Calculated properties

Q: What does r2SCAN give for LaNiAuSn2 in P4/nmm?
A: The bare plasma frequency ωpl is 4.67 eV, the Fermi velocity vF (rms) is 7.05 ×10⁵ m/s, the ρ0λ product is 16.5 ×10⁻¹⁶ Ω m², the smallest intraband plasma frequency is 3.85 eV, the plasma frequency along the direction where it is highest is 5.04 eV and the figure of merit ρλ along the optimal transport axis is 14.1 ×10⁻¹⁶ Ω m².

Task: estimate the r2SCAN result for NbMnB in Pmma.
Answer: bare plasma frequency ωpl 2.94 eV, Fermi velocity vF (rms) 2.67 ×10⁵ m/s, ρ0λ product 16.9 ×10⁻¹⁶ Ω m², smallest intraband plasma frequency 2.00 eV, plasma frequency along the direction where it is highest 3.72 eV and figure of merit ρλ along the optimal transport axis 12.1 ×10⁻¹⁶ Ω m²

Q: What does r2SCAN give for Co2Ni8Ge in C2/m, no. 12?
A: The bare plasma frequency ωpl is 4.82 eV, the Fermi velocity vF (rms) is 3.19 ×10⁵ m/s, the ρ0λ product is 9.78 ×10⁻¹⁶ Ω m², the smallest intraband plasma frequency is 4.62 eV, the plasma frequency along the direction where it is highest is 5.05 eV and the figure of merit ρλ along the optimal transport axis is 8.72 ×10⁻¹⁶ Ω m².

Task: estimate the r2SCAN result for Fe2VAl in P4/mmm, no. 123.
Answer: bare plasma frequency ωpl 2.09 eV, Fermi velocity vF (rms) 2.43 ×10⁵ m/s, ρ0λ product 38.9 ×10⁻¹⁶ Ω m², smallest intraband plasma frequency 1.63 eV, plasma frequency along the direction where it is highest 2.29 eV and figure of merit ρλ along the optimal transport axis 31.6 ×10⁻¹⁶ Ω m²

Task: estimate the r2SCAN+rVV10 result for KPdPu2Se4 in Cmcm, no. 63.
Answer: bare plasma frequency ωpl 1.34 eV, Fermi velocity vF (rms) 1.93 ×10⁵ m/s, ρ0λ product 61.2 ×10⁻¹⁶ Ω m², smallest intraband plasma frequency 0.37 eV, plasma frequency along the direction where it is highest 2.17 eV and figure of merit ρλ along the optimal transport axis 23.9 ×10⁻¹⁶ Ω m²

Q: What does r2SCAN give for Mo3Ni2Pt4 in C2/m, no. 12?
A: The bare plasma frequency ωpl is 3.20 eV, the Fermi velocity vF (rms) is 2.62 ×10⁵ m/s, the ρ0λ product is 13.8 ×10⁻¹⁶ Ω m², the smallest intraband plasma frequency is 3.04 eV, the plasma frequency along the direction where it is highest is 3.37 eV and the figure of merit ρλ along the optimal transport axis is 12.6 ×10⁻¹⁶ Ω m².

Task: estimate the r2SCAN result for Mn2CrSe4 in P-1, no. 2.
Answer: bare plasma frequency ωpl 1.26 eV, Fermi velocity vF (rms) 2.79 ×10⁵ m/s, ρ0λ product 91.9 ×10⁻¹⁶ Ω m², smallest intraband plasma frequency 0.68 eV, plasma frequency along the direction where it is highest 1.74 eV and figure of merit ρλ along the optimal transport axis 49.1 ×10⁻¹⁶ Ω m²

Task: estimate the r2SCAN result for Sr3La in P-6m2, no. 187.
Answer: bare plasma frequency ωpl 0.86 eV, Fermi velocity vF (rms) 2.10 ×10⁵ m/s, ρ0λ product 154 ×10⁻¹⁶ Ω m², smallest intraband plasma frequency 0.56 eV, plasma frequency along the direction where it is highest 0.98 eV and figure of merit ρλ along the optimal transport axis 121 ×10⁻¹⁶ Ω m²

Q: What does r2SCAN give for ScNb2Ge2 in P4/mbm, no. 127?
A: The bare plasma frequency ωpl is 3.15 eV, the Fermi velocity vF (rms) is 4.22 ×10⁵ m/s, the ρ0λ product is 21.3 ×10⁻¹⁶ Ω m², the smallest intraband plasma frequency is 1.67 eV, the plasma frequency along the direction where it is highest is 4.92 eV and the figure of merit ρλ along the optimal transport axis is 8.79 ×10⁻¹⁶ Ω m².

Task: estimate the r2SCAN result for YPtIn in P-62m, no. 189.
Answer: bare plasma frequency ωpl 3.87 eV, Fermi velocity vF (rms) 3.78 ×10⁵ m/s, ρ0λ product 15.4 ×10⁻¹⁶ Ω m², smallest intraband plasma frequency 3.15 eV, plasma frequency along the direction where it is highest 5.01 eV and figure of merit ρλ along the optimal transport axis 9.37 ×10⁻¹⁶ Ω m²

Task: estimate the r2SCAN result for Y2CoIr3Si4 in P-4m2, no. 115.
Answer: bare plasma frequency ωpl 3.96 eV, Fermi velocity vF (rms) 4.32 ×10⁵ m/s, ρ0λ product 14.9 ×10⁻¹⁶ Ω m², smallest intraband plasma frequency 2.27 eV, plasma frequency along the direction where it is highest 4.58 eV and figure of merit ρλ along the optimal transport axis 11.5 ×10⁻¹⁶ Ω m²

Task: estimate the r2SCAN result for CaHfPd6 in P4/mmm.
Answer: bare plasma frequency ωpl 3.90 eV, Fermi velocity vF (rms) 4.78 ×10⁵ m/s, ρ0λ product 18.2 ×10⁻¹⁶ Ω m², smallest intraband plasma frequency 3.79 eV, plasma frequency along the direction where it is highest 4.11 eV and figure of merit ρλ along the optimal transport axis 18.0 ×10⁻¹⁶ Ω m²